First-principles data

r2SCAN+rVV10 predicts that P4_12_12 TeO2(101) on top of P4/nmm SrHCl(001) has a work of interfacial separation of 0.252 J m⁻², a shortest film–substrate distance of 2.88 angstrom and an interface dipole Δ of -0.377 eV.
r2SCAN+rVV10 gives I4/mcm Co2B(101) on top of Fm-3m Cu(100), lattice match 2 a work of interfacial separation of 3.72 J m⁻², a shortest film–substrate distance of 2.06 angstrom and a ΔΦ (film relative to the substrate) of -0.150 eV.
r2SCAN+rVV10 predicts that P2_13 RhSi(111) on top of Pbam Ca2SnO4(010) (remark: this method failed a lab check: work of separation) has a work of interfacial separation of 2.52 J m⁻².
r2SCAN+rVV10 predicts that F-43m ZnS(110) on top of Pm-3m Rb3AuO(110), lattice match 4 has a work of interfacial separation of 0.215 J m⁻², a shortest film–substrate distance of 3.27 angstrom and an interface dipole Δ of 1.84 eV.
r2SCAN+rVV10 predicts that Im-3m Mo(100) on top of P6_3/mmc BaNiO3(10-10) (remark: this method failed a lab check: work of separation) has a work of interfacial separation of 3.06 J m⁻².
r2SCAN+rVV10 predicts that Pnma LaYO3(100) on P63/mmc SrAgP(10-12) has a work of interfacial separation of 1.28 J m⁻², a shortest film–substrate distance of 2.37 angstrom and an interface dipole Δ of -0.450 eV.
r2SCAN+rVV10 gives Pnma TiSi(001) on top of P6_3/mmc Re(0001) a work of interfacial separation of 4.22 J m⁻², a shortest film–substrate distance of 2.42 angstrom and a ΔΦ (film relative to the substrate) of -1.14 eV.
r2SCAN+rVV10 gives Fm-3m Rh(110) on top of Pna2_1 MgSiN2(010) (remark: this method failed a lab check: work of separation) a work of interfacial separation of 2.37 J m⁻².
r2SCAN+rVV10 predicts that I4_1/amd Sn(110) on top of P6_3/mmc Ta2GaC(0001) has a work of interfacial separation of 3.17 J m⁻², a shortest film–substrate distance of 2.87 angstrom and a ΔΦ (film relative to the substrate) of -0.581 eV.
r2SCAN+rVV10 predicts that I4/mcm Ni2B(101) on top of Fm-3m TaN(100) has a work of interfacial separation of 3.63 J m⁻², a shortest film–substrate distance of 2.02 angstrom and a ΔΦ (film relative to the substrate) of 2.03 eV.
r2SCAN+rVV10 predicts that Pm-3m BaSnO3(100) on top of P6_3/mmc WSe2(0001) has a work of interfacial separation of 0.524 J m⁻², a shortest film–substrate distance of 2.96 angstrom and an interface dipole Δ of 0.562 eV.
r2SCAN+rVV10 gives P4/nmm NdOCl(001) on top of Fm-3m Na2S(111) a work of interfacial separation of 0.252 J m⁻², a shortest film–substrate distance of 2.73 angstrom and an interface dipole Δ of 0.174 eV.